DFT results

ordered Ga0.75Al0.25As in Amm2, at 8 GPa by DFT-LDA -> mean electron mass 0.24 electron masses
ordered Mg0.25Zn0.75O in P3m1, -2.4% biaxial strain in the (0001) plane by RPBE (remark: doubtful: the differences between the cells may be largely numerical noise or rounding) -> mean electron mass 0.25 electron masses
Sr2PbSnO6 in I4/m, at 6 GPa by DFT (PBE) -> mean electron mass 0.27 electron masses
ScAsSe2Te in R3m by DFT (PBE) (remark: doubtful: the gap is so narrow that the bands may be inverted) -> mean electron mass 0.57 electron masses
Hf2SiN4 in I-42d by DFT (PBE) -> mean electron mass 0.56 electron masses
ScAl3N4 in P3m1, at 16 GPa by DFT-LDA -> mean electron mass 0.83 electron masses
Ag5NS4Cl2 in Amm2 by DFT (PBE) -> mean electron mass 0.24 electron masses
ordered Rb0.5Li0.5TaO3 in R3, on the lattice of KLiTa2O6 by DFT (PBE) -> mean electron mass 0.63 electron masses
ordered Ba0.5Sr0.5TiO3 in P4/mmm by WC -> mean electron mass 0.55 electron masses
Pb6S5Se in P-3m1, +4.5% biaxial strain in the (0001) plane, other dimensions held by r2SCAN meta-GGA -> mean electron mass 0.19 electron masses
ordered In0.4Al0.6As in R3m, +1% biaxial strain in the (0001) plane by DFT-LDA -> mean electron mass 0.05 electron masses
ordered CdS0.2Se0.8 in I-4m2 by WC -> mean electron mass 0.06 electron masses
Mg5Sn2O7 in C2/m by DFT (PBE) -> mean electron mass 0.40 electron masses
ordered Mg0.4Zn0.6O in C2/m, +4.5% shear strain between [010] and [100] by DFT (PBE) -> mean electron mass 0.24 electron masses
ordered Rb0.5K0.5Br0.5I0.5 in P4/mmm, +3.6% biaxial strain in the (001) plane, other dimensions held by PBE+D3 -> mean electron mass 0.38 electron masses
cubic barium zirconate by mBJ -> mean electron mass 0.60 electron masses
bismuth scandate (BiScO3) in R3c, -1.5% biaxial strain in the (0001) plane by DFT (PBE) -> mean electron mass 0.72 electron masses
n = 2 Ruddlesden–Popper Sr3Ti2O7 by AM05 -> mean electron mass 0.58 electron masses
beta-silicon nitride in P63/m, -1% uniaxial strain along [0001] by DFT-LDA (remark: doubtful) -> mean electron mass 0.50 electron masses [lab value: Si3N4 (amorphous): electron mass 0.5 m_e (film, approximate value)]
2H-lead iodide in P-3m1, -3.6% biaxial strain in the (0001) plane by PBEsol+D3(BJ) -> mean electron mass 0.26 electron masses
MgScGaSnN4 in Pm by DFT-LDA -> mean electron mass 0.24 electron masses
ordered Sn0.5Si0.5O2 in C2 by r2SCAN meta-GGA -> mean electron mass 0.63 electron masses
ordered Ge0.5Si0.5O2 in C2, +4.5% uniaxial strain along [001], other dimensions held by GLLB-SC -> mean electron mass 0.70 electron masses
CuSbOS in R3m by DFT (PBEsol) -> mean electron mass 0.57 electron masses